DFT results

ordered Cs1.5K0.5VO3F (space group P-3m1) by r2SCAN+rVV10 → B_0 28 GPa
IrBi2 (space group P21/c) by r2SCAN meta-GGA → B_0 100 GPa
Zn2Ni2Y3Si4 (space group C2/m) by r2SCAN meta-GGA → B_0 110 GPa
EuGeSi (space group I41md) by r2SCAN meta-GGA → B_0 59 GPa
CrVF6 (space group R-3) by r2SCAN meta-GGA → B_0 40 GPa
V2CrO6 (space group P42/mnm) by DFT (PBE) → B_0 170 GPa
silver bismuth selenide (space group P3m1) by r2SCAN+rVV10 → B_0 58 GPa
YCsO2 (space group P63/mmc) by r2SCAN+rVV10 → B_0 90 GPa
ScYN2 (space group R-3m) by DFT (PBE) → B_0 176 GPa
YPb2 (space group Cmcm) by r2SCAN meta-GGA → B_0 57 GPa
ordered RbI1.5Br1.5 (space group P21/m) by r2SCAN+rVV10 → B_0 13 GPa
D03-type vanadium-gallium by DFT (PBE) → B_0 152 GPa
Li2IrSb (space group F-43m) by r2SCAN meta-GGA → B_0 107 GPa
Rh4EuSbAs2 (space group P4/mmm) by r2SCAN meta-GGA → B_0 107 GPa
Al5IrOs2 (space group P4/mmm), no spin by r2SCAN meta-GGA → B_0 210 GPa
Ir3ZrB (space group Pm-3m) by DFT (PBE) → B_0 255 GPa
Al3K2Rb2F13 (space group P2/m) by r2SCAN+rVV10 → B_0 56 GPa
TiHgB (space group P63/mmc) by r2SCAN meta-GGA → B_0 132 GPa
brownmillerite barium indate by r2SCAN meta-GGA → B_0 103 GPa
Sc3CNF2 (space group P21/m) by r2SCAN+rVV10 → B_0 98 GPa
sodium hydroxide (space group Cmc21) by DFT (PBE) → B_0 27 GPa
Ba2LuUO6 (space group Fm-3m) by r2SCAN+U → B_0 135 GPa
AgCsSiAs2 (space group Cmme) by r2SCAN meta-GGA → B_0 21 GPa
aluminum tantalate (space group Pbcn) by r2SCAN meta-GGA → B_0 262 GPa
CdZr2 (space group I4/mmm) by r2SCAN meta-GGA → B_0 85 GPa
TcHfP (space group P-62m) by r2SCAN meta-GGA → B_0 226 GPa
Bi4Au3Gd3 (space group I-43d) by r2SCAN meta-GGA → B_0 75 GPa
Au3IrLu4 (space group Im-3m) by r2SCAN meta-GGA → B_0 119 GPa
Ta4PbAs3 (space group Pmm2) by r2SCAN meta-GGA → B_0 162 GPa
Sr4Be3Ge3F2 (space group R3m) by r2SCAN meta-GGA → B_0 60 GPa
aluminum thiophosphate (space group P-42c) by r2SCAN+rVV10 → B_0 20 GPa
B2 iron rhodium (space group Pm-3m) by DFT (PBE) → B_0 202 GPa